[PBEsol on HSE06 geometries] rutile TiO2 (P42/mnm), Os on Ti's site, charge -1, spin 1/2, about C2h symmetry, nucleus: Ti with 6 O at 1.87 to 2.05 Å, 2.84 Å from the atom with the most spin, mean of 2 alike (remark: hardly checked against measurements for such a metal): ⁴⁷Ti isotropic hyperfine coupling constant = -0.17 MHz, ⁴⁷Ti anisotropic hyperfine coupling b (A∥ = a + 2b) = -0.26 MHz